Nb2Rh2InSb (niobium rhodium indium antimonide) (space group I-42d) was studied in HSE, where its elastic constant C33 equals 265.9 GPa, its elastic constant C44 equals 73.78 GPa, its ν_VRH equals 0.319, its polycrystalline longitudinal sound velocity equals 5.473 km s⁻¹, its shear sound speed (polycrystalline) equals 2.821 km s⁻¹ and its Debye temperature from elastic constants equals 351.1 K.